Calculated properties

* CuGaSi2O6 (R32, No. 155): PBEsol cell volume per atom 8.4 Å³ per atom
* Ti6Ga2O (P-3m1): r2SCAN cell volume per atom 14.7 Å³ per atom